Computed values

| Formula | System | Theory | Remark | Effective co-ordination number of calcium | Largest calcium shift from the ideal position [Å] | Average length of the bonds to titanium [Å] | Minimum first-shell bond length R<sub>min</sub> of Ti [Å] | Effective co-ordination number of titanium | Largest titanium shift from the ideal position [Å] |
|---|---|---|---|---|---|---|---|---|---|
| BaTiO<sub>3</sub>/CaTiO<sub>3</sub> superlattice (perovskite structure, (110) orientation) | (1,1) stacking, σ = 0, SG Amm2 | r²SCAN+rVV10 | not checked against measurements; functionals give different forms of the perovskite cell | 7.7 | 0.64 | 1.905 | 1.792 | 4.8 | 0.33 |